| Crystal | Symmetry | System | Theory | Remark | Result |
|---|---|---|---|---|---|
| diamond cubic Si | Fd-3m, No. 227 | substitutional Cu, μ_tot(q = -1) = 0 μB, μ_tot(q = -2) = 1 μB | DFT (r2SCAN) | the spin is unsure; such energies were too low in their lab check | vertical excitation energy from the defect level to the CBM, initial charge state -2 0.10 eV; vertical emission energy for recombination of a valence band hole with the defect in charge state -2 0.68 eV |
| InGaZnO4 | P2/m, No. 10 | H in an interstitial position neighboring interstitial O, no cation disorder, lowest-energy defect geometry at each charge | hybrid DFT (HSE06) | the pair may not be bound; the supercell may bias an open shell's anisotropy; not checked against measurements | formation energy relative to the unstrained crystal at -1.5% hydrostatic volume strain, charge +2, Fermi energy at the valence band edge 374 meV; formation energy relative to the unstrained crystal at +1.5% hydrostatic volume strain, charge +2, Fermi energy at the valence band edge -371 meV; E_form(ε_biax = -2%) − E_form(ε_biax = 0), (001) plane, q = +2, E_F = E_V -371 meV; strain-induced shift in formation energy for charge state q = +2 with E_F at the valence band maximum, uniaxial stress along [100], ε = -1% -38 meV; strain-induced shift in formation energy for charge state q = +2 with E_F at the valence band maximum, uniaxial stress along [100], ε = +1% 31 meV |
| anatase (TiO2) | - | Ti-site vacancy, -3 charge state, S = 1/2, near-C2v symmetry | r²SCAN on HSE06 geometries | this charge is never the stable one | sum of O atomic spin populations 1.07 electrons; sum of Ti atomic spin populations -0.07 electrons |
| the reaction Ni(acac)2* → Ni(acac)* + acac* on Ni/Si-terminated NiSi(111) | - | acac: acetylacetonate | optB88-vdW//rev-vdW-DF2 | the same calculation in rev-vdW-DF2 missed its lab check; an adsorbed state has a lower form, perhaps behind a barrier; DFT didn't follow the whole path | transition-state energy relative to the adsorbed reactant 0.07 eV |